Computed values

Compound & Symmetry & Theory & Result \\
\hline
Al2TiSr3O9 & P-3m1 & LDA & electronic density of states near the Fermi level (within about 0.4 eV) 0.559 states/eV per atom \\
SnZrO4 & Cmmm & HSE06 & a-axis lattice constant 6.784 angstrom; b 6.850 angstrom; c 3.208 angstrom; density 6.102 g/cm³; mean NN distance 2.070 angstrom; minimum distance from Zr to its nearest neighbors 2.084 angstrom \\